Simulation summary

[PBEsol] CdSnAs2 [R-3m], (11-20) surface, 6.0 Å film: density of states within about 0.2 eV of the Fermi level = 0.787 states/eV per atom
[PBE+D3(BJ)] In3P2As [P3m1], (11-20) surface, 6.4 Å film (remark: doubtful: it includes the strain energy of another functional's geometry): surface energy = 0.81 J/m²
[PBEsol] NiCu3 [Cmmm], neutral copper on the nickel site (Cu_{Ni}), 32 atoms per supercell: density of states within about 0.4 eV of the Fermi level = 0.503 states/eV per atom
[PBEsol] (010)-oriented CdHg4ZnSe6 surface [Cm], slab thickness = 12.8 Å: mean distance to the nearest neighbour = 2.540 Å, distance between the film's outermost nuclei = 11.21 Å, shortest distance between two atoms = 2.416 Å
[MACE-MPA-0 (machine-learned potential)] hexagonal Mn3Ga [P63/mmc] (remark: not the ground state): volume = 12.5 Å³ per atom
[revTPSS] ScLuO3, (001)-oriented film, ≈12-Å-thick layer with the outermost O substituted by Se, indices in the ordered crystal's lattice basis: electron affinity = 4.42 eV
[HSE06@PBE] ordered W0.75Mo0.25Se1.25Te0.75 [P3m1]: calculated widest gap near the Fermi level = 1.128 eV, calculated gap between filled and empty levels = 1.128 eV
[r2SCAN] rhombohedral Th2Co17, neutral thorium vacancy (V_{Th}), 38-atom supercell, Co-rich conditions: formation energy = 3.53 eV
[PBE0@PBE] CdS [I-4m2], substitutional mercury on the cadmium site (Hg_{Cd}), doped at 1 in 16, biaxially strained by +2% in the (001) plane: calculated widest gap near the Fermi level = 2.374 eV, calculated gap between filled and empty levels = 2.374 eV [expt.: undoped CdS (phase not stated): band gap 2.4 eV (direct, bulk)]
[PBEsol] (010)-oriented PdNiSi2 surface [Pmn2_1], slab thickness = 16.1 Å: work function = 4.85 eV
[PBE+D3] MgZnO2 [P4/mmm] (remark: doubtful: it includes the strain energy of another functional's geometry): formation energy = -2.05 eV per atom
[PBEsol] TiNbC2 [P4/mmm], (110) surface, 6.6 Å film: density of states within about 0.2 eV of the Fermi level = 0.259 states/eV per atom